DFT results

Task: estimate the DFT-r2SCAN result for Y4Ni4Bi3Sb5 (P-4m2).
Answer: volume 23 Å³ per atom